First-principles data

We ran Boltzmann equation in the hybrid HSE06, with Ir's mass set to 27 on LiTaIrAl [F-43m, No. 216] (temperature: 300, mass of: Ir, mass: 27.0) and found that its mean lattice thermal conductivity at 300 K by the Boltzmann equation in HSE06, with one element's mass changed is 35.25 W/(m K), its lattice thermal conductivity in its best direction at 300 K by the Boltzmann equation in HSE06, with one element's mass changed is 35.25 W/(m K), its lattice thermal conductivity in its worst direction at 300 K by the Boltzmann equation in HSE06, with one element's mass changed is 35.25 W/(m K), its ratio of the best direction's lattice thermal conductivity to the worst's at 300 K by the Boltzmann equation in HSE06, with one element's mass changed is 1.00, its mean lattice thermal conductivity with one isotope of each element at 300 K by the Boltzmann equation in HSE06, with one element's mass changed is 35.46 W/(m K) and its mean width of the phonons, as a share of their frequency, at 300 K by the Boltzmann equation in HSE06, with one element's mass changed is 0.38 %.

We ran Boltzmann equation in the hybrid HSE06, with As's mass set to 121.8 on GaAsO4 [I41md] (temperature: 300, mass of: As, mass: 121.8) and found that its mean lattice thermal conductivity at 300 K by the Boltzmann equation in HSE06, with one element's mass changed is 12.66 W/(m K), its lattice thermal conductivity in its best direction at 300 K by the Boltzmann equation in HSE06, with one element's mass changed is 17.09 W/(m K), its lattice thermal conductivity in its worst direction at 300 K by the Boltzmann equation in HSE06, with one element's mass changed is 10.44 W/(m K), its ratio of the best direction's lattice thermal conductivity to the worst's at 300 K by the Boltzmann equation in HSE06, with one element's mass changed is 1.64, its mean lattice thermal conductivity with one isotope of each element at 300 K by the Boltzmann equation in HSE06, with one element's mass changed is 12.73 W/(m K) and its mean width of the phonons, as a share of their frequency, at 300 K by the Boltzmann equation in HSE06, with one element's mass changed is 1.53 %.

We ran Boltzmann equation in the hybrid HSE06, with Zn's mass set to 24.3 on tetragonal ZnB2O4 [I-4] (temperature: 300, grain: 20, mass of: Zn, mass: 24.3) and found that its mean lattice thermal conductivity at 300 K by the Boltzmann equation in HSE06, with one element's mass changed is 42.33 W/(m K), its lattice thermal conductivity in its best direction at 300 K by the Boltzmann equation in HSE06, with one element's mass changed is 42.93 W/(m K), its lattice thermal conductivity in its worst direction at 300 K by the Boltzmann equation in HSE06, with one element's mass changed is 42.04 W/(m K), its ratio of the best direction's lattice thermal conductivity to the worst's at 300 K by the Boltzmann equation in HSE06, with one element's mass changed is 1.02, its mean lattice thermal conductivity with one isotope of each element at 300 K by the Boltzmann equation in HSE06, with one element's mass changed is 43.34 W/(m K) and its mean width of the phonons, as a share of their frequency, at 300 K by the Boltzmann equation in HSE06, with one element's mass changed is 0.78 %.

We ran Boltzmann equation in the hybrid HSE06, with Al's mass set to 89 on MgAl$_{2}$SiP$_{4}$ [Pmn2$_{1}$, No. 31] (temperature: 300, grain: 20, mass of: Al, mass: 89.0) and found that its mean lattice thermal conductivity at 300 K by the Boltzmann equation in HSE06, with one element's mass changed is 27.35 W/(m K), its lattice thermal conductivity in its best direction at 300 K by the Boltzmann equation in HSE06, with one element's mass changed is 29.44 W/(m K), its lattice thermal conductivity in its worst direction at 300 K by the Boltzmann equation in HSE06, with one element's mass changed is 26.05 W/(m K), its ratio of the best direction's lattice thermal conductivity to the worst's at 300 K by the Boltzmann equation in HSE06, with one element's mass changed is 1.13, its mean lattice thermal conductivity with one isotope of each element at 300 K by the Boltzmann equation in HSE06, with one element's mass changed is 27.49 W/(m K) and its mean width of the phonons, as a share of their frequency, at 300 K by the Boltzmann equation in HSE06, with one element's mass changed is 0.61 %.

When AlTaO4 [I41md] (temperature: 300, grain: 20, mass of: Al, mass: 10.8) is calculated with Boltzmann equation in the hybrid HSE06, with Al's mass set to 10.8, the mean lattice thermal conductivity at 300 K by the Boltzmann equation in HSE06, with one element's mass changed is 12.49 W/(m K), the lattice thermal conductivity in its best direction at 300 K by the Boltzmann equation in HSE06, with one element's mass changed is 12.79 W/(m K), the lattice thermal conductivity in its worst direction at 300 K by the Boltzmann equation in HSE06, with one element's mass changed is 11.90 W/(m K), the ratio of the best direction's lattice thermal conductivity to the worst's at 300 K by the Boltzmann equation in HSE06, with one element's mass changed is 1.07, the mean lattice thermal conductivity with one isotope of each element at 300 K by the Boltzmann equation in HSE06, with one element's mass changed is 12.50 W/(m K) and the mean width of the phonons, as a share of their frequency, at 300 K by the Boltzmann equation in HSE06, with one element's mass changed is 1.99 %.

When NaCuO$_{2}$ [C2/m, No. 12] (temperature: 300, mass of: Na, mass: 6.9) is calculated with Boltzmann equation in the hybrid HSE06, with Na's mass set to 6.9, the mean lattice thermal conductivity at 300 K by the Boltzmann equation in HSE06, with one element's mass changed is 30.23 W/(m K), the lattice thermal conductivity in its best direction at 300 K by the Boltzmann equation in HSE06, with one element's mass changed is 74.91 W/(m K), the lattice thermal conductivity in its worst direction at 300 K by the Boltzmann equation in HSE06, with one element's mass changed is 5.68 W/(m K), the ratio of the best direction's lattice thermal conductivity to the worst's at 300 K by the Boltzmann equation in HSE06, with one element's mass changed is 13.18, the mean lattice thermal conductivity with one isotope of each element at 300 K by the Boltzmann equation in HSE06, with one element's mass changed is 30.62 W/(m K) and the mean width of the phonons, as a share of their frequency, at 300 K by the Boltzmann equation in HSE06, with one element's mass changed is 2.35 %.

When Mg$_{3}$VO$_{4}$ [Pm-3m, No. 221] (temperature: 300, mass of: V, mass: 24.3) is calculated with Boltzmann equation in the hybrid HSE06, with V's mass set to 24.3 (remark: without scattering by spins), the mean lattice thermal conductivity at 300 K by the Boltzmann equation in HSE06, with one element's mass changed is 44.20 W/(m K), the lattice thermal conductivity in its best direction at 300 K by the Boltzmann equation in HSE06, with one element's mass changed is 44.20 W/(m K), the lattice thermal conductivity in its worst direction at 300 K by the Boltzmann equation in HSE06, with one element's mass changed is 44.20 W/(m K), the ratio of the best direction's lattice thermal conductivity to the worst's at 300 K by the Boltzmann equation in HSE06, with one element's mass changed is 1.00, the mean lattice thermal conductivity with one isotope of each element at 300 K by the Boltzmann equation in HSE06, with one element's mass changed is 47.59 W/(m K) and the lattice thermal conductivity along a at 300 K by the Boltzmann equation in HSE06, with one element's mass changed is 44.20 W/(m K).

When CaV$_{4}$O$_{11}$ [Cmcm, No. 63] (temperature: 300, mass of: Ca, mass: 112.4) is calculated with Boltzmann equation in the hybrid HSE06, with Ca's mass set to 112.4, the mean lattice thermal conductivity at 300 K by the Boltzmann equation in HSE06, with one element's mass changed is 1.77 W/(m K), the lattice thermal conductivity in its best direction at 300 K by the Boltzmann equation in HSE06, with one element's mass changed is 3.35 W/(m K), the lattice thermal conductivity in its worst direction at 300 K by the Boltzmann equation in HSE06, with one element's mass changed is 0.60 W/(m K), the ratio of the best direction's lattice thermal conductivity to the worst's at 300 K by the Boltzmann equation in HSE06, with one element's mass changed is 5.60, the mean lattice thermal conductivity with one isotope of each element at 300 K by the Boltzmann equation in HSE06, with one element's mass changed is 1.77 W/(m K) and the mean width of the phonons, as a share of their frequency, at 300 K by the Boltzmann equation in HSE06, with one element's mass changed is 5.70 %.